Relaxed structures from a DFT study of the gas-phase protolysis InCp + HBr → InBr + CpH

They can include metastable forms and fragments. Learned potentials proposed many of the starting structures.

The products' complex (1 Br, 5 C, 6 H and 1 In atoms, singlet), relaxed in ωB97X-D3(BJ):
13
pbc="F F F"
In -2.396 0.67 0.636
C 0.219 -1.295 0.278
H 0.031 -2.33 0.571
C -0.045 -0.741 -0.928
H -0.505 -1.234 -1.786
C 0.367 0.676 -0.907
H 0.25 1.364 -1.746
C 0.877 0.968 0.313
H 1.274 1.933 0.635
C 0.869 -0.27 1.169
H 1.899 -0.574 1.433
Br -3.175 0.963 -1.795
H 0.335 -0.129 2.126
